Calculated properties

DFT-PBE gives a two-dimensional (2D) nanosheet of GeInSbTe4 (remark: doubtful) a conduction band minimum below the vacuum level of 4.8 eV. DFT-HSE06 gives a sheet of Hf2PtS5Se (remark: doubtful) a conduction band minimum below the vacuum level of 4.6 eV. DFT-HSE06 gives a two-dimensional (2D) nanosheet of BiSb2ScSe2Te4 (uniaxial Δa/a0 = +3%, with a the shortest lattice vector) (remark: doubtful) a conduction band minimum below the vacuum level of 4.7 eV. WC gives a two-dimensional (2D) nanosheet of MoO3 (under an in-plane biaxial strain of +2%) a conduction band minimum below the vacuum level of 6.6 eV. DFT-r2SCAN predicts that a two-dimensional (2D) nanosheet of S3SeSn2 (remark: doubtful) has a conduction band minimum below the vacuum level of 5.3 eV. HSE06@PBE predicts that a two-dimensional (2D) nanosheet of Ge2SSe (under an in-plane biaxial strain of -2.4%) has a conduction band minimum below the vacuum level of 3.2 eV. r2SCAN+rVV10 predicts that a two-dimensional (2D) nanosheet of In6S5Te (uniaxial Δa/a0 = -1.5%, with a the shortest lattice vector) (remark: doubtful) has a conduction band minimum below the vacuum level of 4.2 eV. HSE03 gives a two-dimensional (2D) nanosheet of AsS3Sb (remark: doubtful) a conduction band minimum below the vacuum level of 4.7 eV. DFT-PBEsol gives a two-dimensional (2D) nanosheet of AsBrZr (remark: doubtful) a conduction band minimum below the vacuum level of 4.4 eV. revPBE predicts that a two-dimensional (2D) nanosheet of HfS2Se2Zr has a conduction band minimum below the vacuum level of 5.1 eV. DFT-PBEsol predicts that a sheet of BiSbSeTe2 has a conduction band minimum below the vacuum level of 4.5 eV. DFT-PBEsol predicts that a two-dimensional (2D) nanosheet of GaSbSe2Te (under an in-plane biaxial strain of +1%) (remark: doubtful) has a conduction band minimum below the vacuum level of 4.4 eV. PBE+D3 gives a two-dimensional (2D) nanosheet of Sb2Te3 (under an in-plane biaxial strain of +6%) a conduction band minimum below the vacuum level of 5.1 eV. HSEsol gives a two-dimensional (2D) nanosheet of P2Se3 a conduction band minimum below the vacuum level of 3.4 eV. PBE+D3(BJ) predicts that a two-dimensional (2D) nanosheet of AlAs2B has a conduction band minimum below the vacuum level of 3.6 eV. LAK predicts that a two-dimensional (2D) nanosheet of MoTe2 (under an in-plane biaxial strain of +1%) has a conduction band minimum below the vacuum level of 3.9 eV. DFT-r2SCAN predicts that a two-dimensional (2D) nanosheet of Bi2GeTe4 (uniaxial Δa/a0 = +1%, with a the shortest lattice vector) (remark: doubtful) has a conduction band minimum below the vacuum level of 4.2 eV. DFT-PBEsol predicts that a two-dimensional (2D) nanosheet of S2Sn has a conduction band minimum below the vacuum level of 5.6 eV. DFT-PBEsol gives a two-dimensional (2D) nanosheet of SSeSn (uniaxial Δa/a0 = +2.4% at fixed transverse dimensions, with a the shortest lattice vector) (remark: doubtful) a conduction band minimum below the vacuum level of 5.6 eV. DFT-PBE predicts that a sheet of BiAsSe2Te has a conduction band minimum below the vacuum level of 4.9 eV. PBE+rVV10L gives a two-dimensional (2D) nanosheet of MoS6W2 (uniaxial Δa/a0 = +2.4%, with a the shortest lattice vector) a conduction band minimum below the vacuum level of 4.1 eV. HSE06@PBE gives a two-dimensional (2D) nanosheet of MoS4W (under an in-plane biaxial strain of -2%) a conduction band minimum below the vacuum level of 3.6 eV. DFT-PBEsol predicts that a sheet of MoSTe (remark: doubtful) has a conduction band minimum below the vacuum level of 3.4 eV. rSCAN gives a sheet of SnGeO4 (-1.6% uniaxial strain along a shortest lattice vector) a conduction band minimum below the vacuum level of 5.3 eV.